Calculated properties

Q: What does LDA give for GaInSc2N4 (Amm2, #38)?
A: The ε_∞ (isotropic average) is 6.818 and the long-wavelength index of refraction (isotropic average) is 2.611.

Task: estimate the r2SCAN result for TlRb3Si2Se6 (P1, #1).
Answer: ε_∞ (isotropic average) 4.248 and long-wavelength index of refraction (isotropic average) 2.061

Task: estimate the HLE16 result for YWN3 (Cmcm) (remark: doubtful).
Answer: ε_∞ (isotropic average) 7.804 and long-wavelength index of refraction (isotropic average) 2.793

Q: What does PBEsol give for HfCs2Cl4Br2 (I4/mmm, #139)?
A: The ε_∞ (isotropic average) is 3.161, the long-wavelength index of refraction (isotropic average) is 1.778 and the n_e − n_o is 0.035.

Task: estimate the AK13 result for Cd3SrS4 (P4/mmm, #123).
Answer: ε_∞ (isotropic average) 6.046 and long-wavelength index of refraction (isotropic average) 2.459

Task: estimate the PBEsol result for Sn3Ca2O8 (C2/m, #12).
Answer: ε_∞ (isotropic average) 3.758 and long-wavelength index of refraction (isotropic average) 1.938

Task: estimate the SOGGA result for Ba4As2HBr (R-3m) (+3% biaxial strain in the (0001) plane, other dimensions held).
Answer: ε_∞ (isotropic average) 6.518 and long-wavelength index of refraction (isotropic average) 2.553

Q: What does r2SCAN give for TiCaF6 (Fm-3m, #225)?
A: The ε_∞ (isotropic average) is 2.049, the long-wavelength index of refraction (isotropic average) is 1.432 and the n_e − n_o is 0.000.

Q: What does r2SCAN give for SrSiN2 (I-42d, #122)?
A: The ε_∞ (isotropic average) is 4.732, the long-wavelength index of refraction (isotropic average) is 2.175 and the n_e − n_o is -0.066.

Q: What does r2SCAN give for scheelite-type CaMoO4 (I41/a)?
A: The ε_∞ (isotropic average) is 3.746, the long-wavelength index of refraction (isotropic average) is 1.935 and the n_e − n_o is 0.003.
As measured, it has a refractive index of 1.974 (powellite, tetragonal, at 589 nm) and a size of the birefringence of 0.011 (powellite, at 589 nm).

Q: What does PBEsol give for CdZn2BeSeTe3 (Pm, #6) (at 2 GPa) (remark: doubtful)?
A: The ε_∞ (isotropic average) is 8.337 and the long-wavelength index of refraction (isotropic average) is 2.887.

Task: estimate the EV93 result for NaHSe (P2_1/m, #11).
Answer: ε_∞ (isotropic average) 3.425 and long-wavelength index of refraction (isotropic average) 1.851

Q: What does r2SCAN give for BaSrPt2O6 (Amm2) (on the lattice of BaCaPt2O6) (remark: doubtful)?
A: The ε_∞ (isotropic average) is 7.080 and the long-wavelength index of refraction (isotropic average) is 2.661.

Q: What does LDA give for Ca4H5F3 (P-43m, #215)?
A: The ε_∞ (isotropic average) is 3.352, the long-wavelength index of refraction (isotropic average) is 1.831 and the n_e − n_o is 0.000.

Task: estimate the r2SCAN+D3(BJ)-ATM result for PdK2Se2 (Cmc2_1, #36).
Answer: ε_∞ (isotropic average) 5.708 and long-wavelength index of refraction (isotropic average) 2.389

Q: What does PBEsol give for Cs2NaTaTe4 (I-42m) (remark: doubtful)?
A: The ε_∞ (isotropic average) is 5.588 and the long-wavelength index of refraction (isotropic average) is 2.364.

Task: estimate the EV93 result for Ga2In2S3Se (Cm, #8).
Answer: ε_∞ (isotropic average) 6.066 and long-wavelength index of refraction (isotropic average) 2.463

Task: estimate the LDA result for Pb2ScLiO6 (R3, #146) (remark: doubtful).
Answer: ε_∞ (isotropic average) 5.992 and long-wavelength index of refraction (isotropic average) 2.448

Q: What does PBEsol give for Rb2TeS2 (Cmc2_1, #36) (+3% biaxial strain in the (001) plane) (remark: doubtful)?
A: The ε_∞ (isotropic average) is 6.251 and the long-wavelength index of refraction (isotropic average) is 2.500.

Task: estimate the LDA result for InBiO3 (R3c, #161).
Answer: ε_∞ (isotropic average) 6.008, long-wavelength index of refraction (isotropic average) 2.451 and n_e − n_o -0.103

Task: estimate the r2SCAN result for ilmenite-type SnCaO3.
Answer: ε_∞ (isotropic average) 3.579 and long-wavelength index of refraction (isotropic average) 1.892

Task: estimate the r2SCAN+D3(BJ) result for AlPOTe3 (P1, #1) (remark: doubtful).
Answer: ε_∞ (isotropic average) 7.372 and long-wavelength index of refraction (isotropic average) 2.715

Task: estimate the PBEsol result for Na5InO4 (C2/m) (remark: doubtful).
Answer: ε_∞ (isotropic average) 3.611 and long-wavelength index of refraction (isotropic average) 1.900

Q: What does PBEsol give for BeAuVO4 (I-4) (remark: doubtful)?
A: The ε_∞ (isotropic average) is 6.297 and the long-wavelength index of refraction (isotropic average) is 2.509.